First-principles data

- TaSbO5 (space group I4mm): PW91 (remark: doubtful) hole mass (harmonic mean over directions) 1.536 m_e
- Cu3PS4 (space group P2_1): DFT (r2SCAN) density of states within about 0.4 eV of the Fermi level 0.446 states/eV per atom, energy relative to the Pmn21 order 133.9 meV/atom